Calculated properties

crystal; space group; system; method; remark; result
(10-13) PtReN2 surface; P63/mmc; -; DFT (PBEsol); -; specific surface energy 2.8 J m-2
(101) Rb6Cr2Se7 surface; C2; -; r2SCAN+rVV10; may be polar; specific surface energy 0.3 J m-2
HgCd3O4; Pmn21; -; DFT (r2SCAN); -; "shear modulus of elasticity 11 GPa; Young's modulus 33 GPa"
Cs3K2Sr2Ta2O8F3; C2/m; -; DFT (r2SCAN); -; heat of formation -2.9 eV atom⁻¹
manganese disilicide; C2/m; -; DFT (r2SCAN); -; heat of formation -0.2 eV atom⁻¹
YCu16Zn7AlSi7Te32; Cm; -; HSEsol; -; heat of formation -0.3 eV atom⁻¹
Pt3Ag3Ga; P-6m2; (0001) surface; RPBE; on the Pt3Ag side of (0001), next to Ag and Pt; dissociative chemisorption energy of O2 with fragments on neighbouring sites at the RPBE level 0.27 eV
LaSc(BO3)2; R-3; -; DFT (r2SCAN); -; bulk modulus B_0 144 GPa
ScCoP; Pnma; -; DFT (r2SCAN); -; "maximum magnetic moment on an individual atom 0.99 μB; magnetisation μ_0M 0.25 T; absolute spin polarisation at the Fermi level 13 %; energetic preference for ferromagnetism over the lowest-lying alternative ordering 29 meV per magnetic atom"
MnCo10Ga4Al5; I4/m; -; DFT (r2SCAN); -; calculated bandgap energy 0.0 eV
Si2(CN2)N2; P42/m; (110) surface; DFT (r2SCAN); -; ionisation energy 6.9 eV
(0001) Ba3Pd2 surface; P63/mmc; -; DFT (r2SCAN); -; work function Φ 1.9 eV
Zr3Ir; I-42m; element: Ir; DFT (r2SCAN); -; surface energy of the most stable facet and termination 1.69 J m-2
AgAu2TaTe4; P-42c; -; hybrid DFT (HSE06); -; calculated bandgap energy 1.7 eV
CsRbSn2I6; Pmn21; -; r2SCAN+rVV10; -; volume 44 Å3/atom
Rb4NaVWO4F8; Pmm2; -; r2SCAN+rVV10; -; bulk modulus B_0 35 GPa
ThNbB4; Cmmm; -; DFT (r2SCAN); -; "ρ_calc 8.63 g/cc; ΔE vs. competing phases 33 meV atom⁻¹; E_coh per atom 6.85 eV atom⁻¹; total density of states (TDOS) at E_F 0.26 per eV per atom"
Cu3NiTe4; I-42m; -; r2SCAN+rVV10; -; bulk modulus B_0 69 GPa
NaAlTe2; I4/mcm; -; hybrid DFT (HSE06); -; calculated bandgap energy 2.0 eV
Ca3HfSi2O9; P21/c; -; DFT (r2SCAN); -; heat of formation -3.4 eV atom⁻¹
CuInS2; Pna21; (120) surface; DFT (r2SCAN); on (120), next to In and S; "dissociative adsorption barrier of gas-phase H2 (r2SCAN) 0.58 eV; r²SCAN barrier height ΔE‡ for dissociating adsorbed H2 0.65 eV; H2 dissociation TS energy (r2SCAN) 0.58 eV; final-state energy for H2 dissociation onto adjacent sites (r2SCAN) -0.37 eV"
(001) TlMg3Zn8Te12 surface; P1; -; DFT (r2SCAN); may be polar; specific surface energy 0.3 J m-2
AcCoSi3; I4mm; (110) surface, no spin; DFT (r2SCAN); -; specific surface energy 1.2 J m-2
BaRu6O12; P4/n; -; DFT (r2SCAN); -; bulk modulus B_0 151 GPa